Calculated properties

DSH predicts that a neutral O vacancy (site 3 of 4) in MgAl4O7 (C2/c) (48-atom cell) has a theoretical widest DOS gap near the Fermi level EF of 5.844 eV and a theoretical electronic gap between occupied and empty levels of 5.844 eV.
r²SCAN gives Rb substituting for Cs in Cs2Sb2Al2O7 (P-3m1) (1 in 6) a theoretical widest DOS gap near the Fermi level EF of 4.020 eV and a theoretical electronic gap between occupied and empty levels of 4.020 eV.
HISS gives a sulfur dopant on a tellurium site (site 2 of 2) in Cd3SeTe2 (P6_3mc, hexagonal) (1 in 12) a theoretical widest DOS gap near the Fermi level EF of 1.454 eV and a theoretical electronic gap between occupied and empty levels of 1.454 eV.
HSE12 gives Se substituting for O in Si2N2O (Cmc21) (1 in 12) a theoretical widest DOS gap near the Fermi level EF of 6.419 eV and a theoretical electronic gap between occupied and empty levels of 6.419 eV.